Q: What does r2SCAN+rVV10//rev-vdW-DF2 give for the reaction AlH3(N(CH3)3)* → AlH3* + N(CH3)3* on Mo(110) precovered with 2.9 (CH3)3CN per nm² (1.75 nm² cell) (remark: the same calculation in rev-vdW-DF2 missed its lab check on clean surfaces' barriers; it may split as it lands; only an estimate, as no saddle converged)?
A: The ETS − EIS, with the adsorbed reactant as initial state is 1.41 eV.

Q: What does r2SCAN+rVV10//rev-vdW-DF2 give for the H2O* → OH* + H* step on the (10-15) facet of Ru precovered with 2.2 TMM per nm² (1.35 nm² cell, tmm: trimethylenemethane) (remark: the same calculation in rev-vdW-DF2 missed its lab check on clean surfaces' barriers; the layer rearranges into a lower form than its reference; the layer has a lower arrangement that the search missed; counts from the reactant's rearranged layer; the search may have missed a lower arrangement of the layer)?
A: The ETS − EIS, with the adsorbed reactant as initial state is 0.69 eV.

Q: What does optB88-vdW//rev-vdW-DF2 give for the reaction Hf(NH2)CpCl* → HfCpCl* + NH2* on Hf/N-terminated HfN(100) (remark: the same calculation in rev-vdW-DF2 missed its lab check)?
A: The ETS − EIS, with the adsorbed reactant as initial state is 0.97 eV.

Q: What does r2SCAN+rVV10//rev-vdW-DF2 give for the reaction of 1,3-cyclohexadiene (chd*) to cyclo[CH2CHCHCHCHCH]* + H* on F-covered Rh(111) with 9.9 F per nm² (1.01 nm² cell, chd: 1,3-cyclohexadiene) (remark: the same calculation in rev-vdW-DF2 missed its lab check on clean surfaces' barriers; the slab's lower magnetic state isn't used)?
A: The ETS − EIS, with the adsorbed reactant as initial state is 0.09 eV.

Task: estimate the RPBE//rev-vdW-DF2 result for the loss of one H atom from adsorbed SiH2F to the Pt(111) surface, leaving SiHF* and H* (remark: the saddle is mainly another motion than the bond's breaking).
Answer: ETS − EIS, with the adsorbed reactant as initial state 0.04 eV

Q: What does optB88-vdW//rev-vdW-DF2 give for *OH → *H + *O on Ir(211), O precoverage 9.1 atoms/nm² (1.09 nm² cell) (remark: the same calculation in rev-vdW-DF2 missed its lab check on clean surfaces' barriers; the layer rearranges into a higher form than its reference, and a lower one may exist; the layer has a lower arrangement that the search missed; the search may have missed a lower arrangement of the layer)?
A: The ETS − EIS, with the adsorbed reactant as initial state is 1.35 eV.

Task: estimate the RPBE//rev-vdW-DF2 result for the reaction CO* → C* + O* on Si-terminated TaSi2(10-12) precovered with 5.9 O per nm² (1.53 nm² cell) (remark: the surface itself rearranges; the barrier may be too high, as the path starts above the reactants' lowest state).
Answer: ETS − EIS, with the adsorbed reactant as initial state 1.58 eV and reverse reaction barrier with respect to separately adsorbed products 2.62 eV

Task: estimate the optB88-vdW//rev-vdW-DF2 result for CH3C(CH)C(CH)CH3* → CH3C(C)C(CH)CH3* + H* on Al/Ru-terminated RuAl(110) (remark: the same calculation in rev-vdW-DF2 missed its lab check).
Answer: ETS − EIS, with the adsorbed reactant as initial state 0.15 eV

Q: What does RPBE//rev-vdW-DF2 give for the reaction SiH3CH3* → CH3* + SiH3* on Si-terminated Mo3Si(110) precovered with 7.4 CH3 per nm² (1.35 nm² cell) (remark: the layer rearranges into a higher form than its reference, and a lower one may exist; the layer has a lower arrangement that the search missed; the reactant is unbound in this method, so this means little)?
A: The ETS − EIS, with the adsorbed reactant as initial state is 1.07 eV.

Q: What does RPBE//rev-vdW-DF2 give for the reaction CH3CH2CH3* → CH3CHCH3* + H* on Al-terminated Ni2Al3(10-11) (remark: the reactant is unbound in this method, so this means little)?
A: The ETS − EIS, with the adsorbed reactant as initial state is 1.25 eV.

Task: estimate the r2SCAN+rVV10//rev-vdW-DF2 result for CHC* dissociation to C2* and H* on C54-phase TiSi2(131) with mixed Si/Ti termination (indexed with a < b < c) (remark: the same calculation in rev-vdW-DF2 missed its lab check).
Answer: ETS − EIS, with the adsorbed reactant as initial state 0.99 eV

Task: estimate the RPBE//rev-vdW-DF2 result for the reaction Al(CH3)2Cl* → Al(CH3)2* + Cl* on Al/Co-terminated CoAl(110) precovered with 6.6 CH3 per nm² (0.91 nm² cell) (remark: the layer rearranges into a higher form than its reference, and a lower one may exist; an adsorbed state may be short-lived; the barrier may be too high, as the path starts above the reactants' lowest state; the saddle has no imaginary mode on a rigid slab; the reactant is unbound in this method, so this means little).
Answer: ETS − EIS, with the adsorbed reactant as initial state 0.85 eV